- F-43m ZnTe(100) on I4/mmm Sr2ZnN2(001): r²SCAN+rVV10 separation work 1.03 J/m², minimum interfacial distance 1.90 angstrom, interfacial dipole energy 2.79 eV
- a-SiO$_2$/largely crystalline HfO$_2$ stack with a dipole layer of 75% Sc/25% Ag oxide: r²SCAN with HSE06's opening (remark: a learned potential made the glass) computed slab bandgap 4.334 eV
- Ta-ended tungsten carbide-type TaN(10−11)–TiN(001) interface: r²SCAN+rVV10 ideal work of separation (W$_{sep}$) 2.65 J/m², adhesion work (no more than twice the surface energy of the metal) 2.65 J/m², contact angle θ 61 °, interfacial separation 2.25 angstrom
- C substituting for Si at the Si(110)/SiO$_2$ interface (abrupt model), 1.59 × 10¹⁴ atoms per square centimeter: r2SCAN (remark: energies inside the oxide are probably several eV too high; an idealized interface; this method failed its lab check) energy on the substitutional site in the interior of Si relative to the main interface site 0.32 eV, energy change on moving the impurity from the main interface site to a lattice site in the fifth silicon atomic layer 0.29 eV, energy for Si-site substitution in the third atomic layer of Si with respect to the main interfacial site 0.16 eV, energy change on moving the impurity from the main interface site to a substitutional site in the second atomic layer of Si 0.00 eV, energy with respect to the main interfacial site when replacing Si in the first atomic layer of silicon 0.39 eV, ΔE (substituting for Si in bulk SiO$_2$, relative to the main interface site) 5.57 eV
- orthorhombic V$_2$B$_3$(010) on cubic TbHg(110): r²SCAN+rVV10 separation work 3.16 J/m², minimum interfacial distance 2.73 angstrom, Φ(V$_2$B$_3$) − Φ(TbHg) 0.53 eV
- B2 YAg(100) on C49 ZrSi$_2$(010): r²SCAN+rVV10 separation work 4.10 J/m², minimum interfacial distance 2.93 angstrom, Φ(YAg) − Φ(ZrSi$_2$) -2.18 eV
- 3C-SiC(100) contacted by YS: r2SCAN interfacial energy σ 1.89 J/m²
- a-Hf$_{0.8}$Mg$_{0.2}$O$_{1.31}$N$_{0.33}$/GaN heterojunction: dielectric-dependent PBE0 (remark: a learned potential made the glass) computed E$_g$ of the dielectric 4.822 eV
- orthorhombic PdSi(101)/cubic GaAs(110) interface: r²SCAN+rVV10 with HSE06 band edges (remark: this method failed a lab check: a barrier's change between two metals on one substrate) n-type barrier height 0.91 eV, p-type barrier height 0.40 eV
- tetragonal ZnGeP$_2$(110)/tetragonal Ga$_2$AsP(112) [zincblende (110)], fit 3: r²SCAN+rVV10 with HSE06 band edges (remark: not checked against measurements) hole barrier from ZnGeP$_2$ into Ga$_2$AsP -0.22 eV, electron barrier from Ga$_2$AsP into ZnGeP$_2$ -0.12 eV
- AlAs(110) contacted by Ni$_2$In: r²SCAN with HSE06 band edges (remark: this method failed its lab check) n-type barrier height 0.94 eV, p-type barrier height 1.06 eV
- corundum-type Al$_2$O$_3$(01−12)–Ni(111) interface: r²SCAN+rVV10 interfacial separation 1.99 angstrom
- Fm-3m ZrN(100) on P42/nmc Zn3P2(001): r²SCAN+rVV10 (remark: this method failed a lab check: work of separation) separation work 1.16 J/m²
- P42/nmc ZrO2(001) on Cmc21 Rb2Se3(010): r²SCAN+rVV10 separation work 0.49 J/m², minimum interfacial distance 2.79 angstrom, interfacial dipole energy 2.54 eV
- BaO(001)–Pt(001) interface: r²SCAN+rVV10 interfacial separation 2.54 angstrom
- AlGaAs$_2$(001) contacted by TiAl: r2SCAN interfacial energy σ 0.35 J/m²
- KTaO3/CaSn0.5Hf0.5O3 heterojunction on a (001) CaSn0.5Hf0.5O3 substrate: a dielectric-dependent hybrid + spin-orbit coupling (remark: this method failed a lab check: barrier for electrons) electron barrier from KTaO3 into CaSn0.5Hf0.5O3 2.572 eV
- C15 NdPt$_2$(111) on X$_1$-La$_2$SiO$_5$(010): r²SCAN+rVV10 (remark: this method failed a lab check: work of separation) separation work 1.68 J/m²
- MgPSe$_3$/MoSi$_2$N$_4$ van der Waals heterostructure: r²SCAN+rVV10 with HSE06 band edges (remark: this method failed a lab check: barrier for holes) hole barrier from MoSi$_2$N$_4$ into MgPSe$_3$ 0.595 eV
- HfO$_2$(010) (Pbca) on monoclinic InTaO$_4$(010): r²SCAN+rVV10 separation work 2.85 J/m², minimum interfacial distance 2.16 angstrom, interfacial dipole energy 0.76 eV
- orthorhombic SrZnO$_2$(001) on cubic MgAl$_2$O$_4$(111): r²SCAN+rVV10 separation work 2.45 J/m², minimum interfacial distance 1.75 angstrom, interfacial dipole energy 1.30 eV
- a-GeSiO$_4$/4H-SiC heterojunction: dielectric-dependent PBE0 (remark: a learned potential made the glass) computed E$_g$ of the dielectric 8.215 eV
- tetragonal Zr$_3$Si(110)/cubic GaN(110) interface: r²SCAN+rVV10 with HSE06 band edges (remark: this method failed a lab check: a barrier's change between two metals on one substrate) n-type barrier height 0.97 eV, p-type barrier height 2.04 eV
- ErPt3 on SiGe(001): r2SCAN interfacial energy σ -0.08 J/m²